First-principles data

1. Ti2AlC (space group P63/mmc), Cd migration by the interstitial mechanism: r2SCAN Cd magnetic moment in the lowest-energy configuration 0 μB, defect relaxation volume in the ground state 16.4 Å^3, closest Cd-Al contact in the lowest-energy structure 2.84 Å, closest Cd-Ti contact in the lowest-energy structure 2.85 Å